Calculated properties

Q: What does r2SCAN give for CaGa2Mg3Pt2 in #156?
A: The bulk modulus is 67 GPa.

Task: estimate the r2SCAN result for Sr3Sn in Pnma.
Answer: density 3.70 g/cm³, energy above competing phases 51 meV/atom and cohesive energy 2.67 eV/atom